PET-OMAD-S+D3(BJ) (machine-learned potential) gives trigonal AlGaInP3 (No. 156) (under uniaxial strain of +1.6% in the [0001] direction) a strain energy per atom of 2.263 meV/atom and a longitudinal stress in uniaxial tension (+) or compression (−) of 2.113 GPa.